At the transition-state theory on r2SCAN+rVV10 level, one NH3 molecule in TiSi2O6 (amorphous) (at one cell's bottleneck, in a ring of 5 Ti, 7 Si and 12 O atoms, centred 1.95 Å from the nearest atom of the undisturbed glass, closest contact H to O 2.20 Å) (remark: not checked against measurements; a learned potential made the glass; a lower path may be missing; uncertain by an order of magnitude or more; a real film may be far more permeable) shows a log10 of the permeability in mol/(m s Pa) (that cell's, dilute gas, 200 °C) of -16.6, a log10 of the permeability in mol/(m s Pa) (that cell's, dilute gas, 400 °C) of -16.2 and a log10 of the permeability in mol/(m s Pa) (that cell's, dilute gas, 900 °C) of -15.6.